Computed values

DFT (LDA) predicts that AgInSe2 (silver indium selenide) (R-3m, no. 166) has a DOS near EF (about ±0.2 eV) of 0.334 states/eV per atom, a mean carrier speed at the Fermi energy of 4.809 10⁵ m/s and a total energy with respect to the I-42d structure of -2.95 meV/atom.
DFT-r2SCAN predicts that TiS2 (Fm-3m) (on the lattice of ZrS2) (remark: doubtful) has a DOS near EF (about ±0.2 eV) of 0.763 states/eV per atom.
DFT-PBEsol gives ScTaC2 (P6_3/mmc, no. 194) (on the lattice of ScTaN2) a DOS near EF (about ±0.2 eV) of 0.162 states/eV per atom.
DFT-PBE gives Mg5In (P-62m, no. 189) (+0.75% uniaxial strain along [0001]) (remark: doubtful) a DOS near EF (about ±0.2 eV) of 0.459 states/eV per atom.